Task: estimate the transition-state theory on r2SCAN+rVV10 result for Mo(CO)6 adsorbed on a full inhibitor layer of iodoethane (bound by EtI → C2H5* + I*; 2.6 per nm²), less one molecule per cell, on bare Mo(110) surface (1.54 nm² cell) (remark: not checked against measurements; it binds more strongly between the inhibitors; with estimated vibrations).
Answer: Arrhenius activation energy for molecular desorption (250 °C) 0.78 eV, log10 of the prefactor of molecular desorption in s⁻¹ at 250 °C 20.5, decadic logarithm of the molecular desorption rate constant in s⁻¹ at 150 °C 11.2 and decadic logarithm of the molecular desorption rate constant in s⁻¹ at 250 °C 13.0

Q: What does transition-state theory on optB88-vdW//r2SCAN+rVV10 give for tricarbonyl(trimethylenemethane)ruthenium adsorbed on a full inhibitor layer of butanethiol (bound by BuSH + OH* → C4H9S* + H2O; 5.7 per nm²) on OH-covered wurtzite CoO(0001) (5.7 bridging OH/nm²) as a model for the native oxide on Co (1.40 nm² cell) (remark: not checked against measurements; this method nearly closes the oxide's gap; with estimated vibrations)?
A: The decadic logarithm of the molecular desorption rate constant in s⁻¹ at 150 °C is 12.9.

Task: estimate the transition-state theory on rev-vdW-DF2//r2SCAN+rVV10 result for the reaction O-H* + ZnEt2 → O-ZnEt* + C2H6 (ZnEt2 = diethylzinc) at a full inhibitor layer of (dimethylamino)trimethylsilane (bound by SiMe3(NMe2) + H* → SiC3H9* + C2H7N; 2.7 per nm²), less one molecule per cell, on amorphous Al2O3 film surface with an areal OH density of 7.2/nm² (1.11 nm² cell, gas at 10 Pa) (remark: not checked against measurements; one patch of a glass that a learned potential made; the slab has a lower form; with estimated vibrations).
Answer: log₁₀ of the net reaction rate per surface site (s⁻¹) at 150 °C, side reactions ignored 4.3, log₁₀ of the net reaction rate per surface site (s⁻¹) at 250 °C, side reactions ignored 3.9 and log₁₀ of the net reaction rate per surface site (s⁻¹) at 350 °C, side reactions ignored 3.2

Task: estimate the rev-vdW-DF2//r2SCAN+rVV10 result for the reaction C6H11O* + H* → C6H12O at a full inhibitor layer of 3-hexyne (bound by hexyne + H* → C6H11*; 3.1 per nm²) on H/O/TiN(111) with a full O layer on the next-layer N sites and an H:O ratio of 1:3, H sitting on O (1.62 nm² cell) (remark: r2SCAN+rVV10 missed its lab check on layers' densities and losses).
Answer: reaction barrier 1.68 eV, reaction energy to the adsorbed products 1.52 eV, ΔE_rxn to the separated products 2.31 eV and E_des of the gaseous product 0.79 eV

Task: estimate the r2SCAN+rVV10 result for tetrakis(dimethylamido)hafnium adsorbed on a full inhibitor layer of (3-aminopropyl)triethoxysilane (bound by APTES + H* → SiC7H18NO2* + C2H6O; 1.7 per nm²) on amorphous HfO2 film surface with an areal OH density of 6.7/nm² (1.19 nm² cell) (remark: not checked against measurements; one patch of a glass that a learned potential made).
Answer: energy of molecular adsorption, with negative values meaning bound -0.92 eV

Q: What does transition-state theory on ωB97M-V//r2SCAN+rVV10 give for the reaction O-[C10H23Si]* + MoO2Cl2 → O-MoOCl2(O[C10H23Si])* at a full inhibitor layer of (dimethylamino)dimethyl(octyl)silane (bound by SiMe2(nOct)(NMe2) + H* → SiC10H23* + C2H7N; 2.8 per nm²), less one molecule per cell, on amorphous SiO2 film surface with an areal OH density of 4.1/nm² (1.45 nm² cell, gas at 10 Pa) (remark: not checked against measurements; one patch of a glass that a learned potential made; the reference layer relaxed to a lower form; the slab has a lower form; with estimated vibrations)?
A: The log10 of the rate constant from the adsorbed state in s⁻¹ at 400 °C is -0.4.

Q: What does transition-state theory on r2SCAN+rVV10 give for the reaction MoOF4 → MoOF3* + F* at a full inhibitor layer of butanethiol (bound by BuSH → C4H9S* + ½ H2; 6.1 per nm²) on bare W(110) (1.48 nm² cell, gas at 10 Pa) (remark: not checked against measurements; from a constrained structure, not a true saddle; the top may be a constrained point on the way into the layer; with estimated vibrations)?
A: The log10 k_r (reverse reaction, k_r in s⁻¹) at 400 °C is -7.9 and the log10 of the fraction of impinging molecules that react at 400 °C is -7.0.

Task: estimate the transition-state theory on rev-vdW-DF2//r2SCAN+rVV10 result for the reaction HfCp2Me2 → C12H15Hf* + H* (by C-H scission; HfCp2Me2 = bis(cyclopentadienyl)dimethylhafnium) at a full inhibitor layer of butanal (bound by butanal → C4H7O* + ½ H2; 3.8 per nm²), less one molecule per cell, on bare Ru(0001) surface (1.57 nm² cell, gas at 10 Pa) (remark: not checked against measurements; an unconfirmed saddle; assumes that the H is carried off; with estimated vibrations).
Answer: log₁₀ of the net reaction rate per surface site (s⁻¹) at 150 °C, side reactions ignored 3.9, log₁₀ of the net reaction rate per surface site (s⁻¹) at 250 °C, side reactions ignored 2.8 and log₁₀ of the net reaction rate per surface site (s⁻¹) at 350 °C, side reactions ignored 1.8

Task: estimate the transition-state theory on rev-vdW-DF2//r2SCAN+rVV10 result for MoO2Cl2 adsorbed on a full inhibitor layer of aniline (bound by aniline → C6H6N* + ½ H2; 3.7 per nm²) on bare Cu(110) surface (1.08 nm² cell) (remark: not checked against measurements; it binds more strongly between the inhibitors; rates may be too high at low temperature; with estimated vibrations).
Answer: Arrhenius activation energy for molecular desorption (400 °C) 0.45 eV, decadic logarithm of the molecular desorption rate constant in s⁻¹ at 250 °C 12.1 and decadic logarithm of the molecular desorption rate constant in s⁻¹ at 400 °C 13.1

Task: estimate the r2SCAN+rVV10 result for tetrakis(dimethylamido)hafnium adsorbed on a full inhibitor layer of butylphosphonic acid (bound by BuPO3H2 + OH* → PC4H10O3* + H2O; 3.4 per nm²), less one molecule per cell, on amorphous MoO3 with 4.1 OH/nm² (model of the native oxide on Mo) (1.46 nm² cell) (remark: not checked against measurements; may be too low, as electrons probably enter the slab's coarsely sampled conduction band; one patch of a glass that a learned potential made; the reference layer relaxed to a lower form).
Answer: energy of molecular adsorption, with negative values meaning bound -1.95 eV

Q: What does RPBE//r2SCAN+rVV10 give for dichlorobis(cyclopentadienyl)hafnium adsorbed on bare Co(0001) surface (0.84 nm² cell) (remark: not checked against measurements; crowded by its periodic images; the adsorbed molecule has a nearly broken bond)?
A: The energy of molecular adsorption, with negative values meaning bound is 1.33 eV.

Q: What does HSE06-D3(BJ)//r2SCAN+rVV10 give for the reaction MoCl5 → MoCl4* + Cl* on Ge(100)-(2×1), with one H on each dimer atom (1.28 nm² cell) (remark: r2SCAN+rVV10 missed its lab check on barriers; a lower path may exist)?
A: The apparent barrier (transition state vs. separated reactants) is -0.21 eV.